Calculated properties

near-interfacial V_N (H added) in Si3N4/Si(001), 0.3 Å deep in a-Si3N4, measured from interface 1 by TASK (remark: one site in one model; the passivant doesn't stay bonded at the defect; the defect moves or rebonds away from this site; includes a wider rearrangement of the stack; its depth differs with its charge; the same calculation in HSE06 missed its lab check) -> transition level above valence band of Si (+2/0) 0.48 eV
regular Si-Si bond with added H and F near the interface of Si4O5N2 on Si(001), Si side of interface 1, d = 1.0 Å by DFT-HSE06 (remark: one site in one model; one charge is only metastable; its rebonding leaves an atom further out short of a bond; the defect moves or rebonds away from this site; this method missed its lab check) -> transition level above valence band of Si (+1/0) -0.56 eV
O vacancy near the interfaces of ZrO2 over SiO2 on Si(001), a-ZrO2, 0.1 Å from interface 3 = 2nd SiO2/ZrO2 interface, 1×Si, 2×Zr bonded by HISS (remark: one site in one model; a lower structure may be missing; the same calculation in HSE06 missed its lab check) -> transition level above valence band of Si (+2/0) 0.35 eV
O_i in the interfacial region of SiO2 on Si(110), 4.8 Å deep in the amorphous SiO2 measured from interface #1, number of Si bonds 2 for charge 0 e and 2 for charge -2 e by HISS (remark: one site in one model; a metastable level in HSE06; the defect moves or rebonds away from this site; its depth differs with its charge; the same calculation in HSE06 missed its lab check) -> transition level above valence band of Si (0/-1) 1.20 eV